CdCl2, sheet | DFT (LDA) | calculated smallest valence-to-conduction band gap at the same k-point: 3.940 eV